{"formula": "otherwise adsorbate-free Si(001) 2×1 surface with one C atom in the subsurface directly under the adsorption site", "case": "reaction Cl* + H* → HCl(g) (recombinative desorption) at neighbouring atoms of two dimers in one row (Si-Cl and Si-H), 2.36 nm² supercell", "xc": "transition-state theory on RPBE//r2SCAN+rVV10", "remark": "r2SCAN+rVV10 missed its lab check on barriers; a bare dimer is flat rather than buckled in some state; a state with two lone dangling bonds may have a lower, spin-polarized form; the products lie above the transition state", "log10(k/s⁻¹) at 400 °C": -4.6, "log10(k/s⁻¹) at 600 °C": -0.4, "log10(k/s⁻¹) at 800 °C": 2.1, "log10(k/s⁻¹) at 1000 °C": 3.9}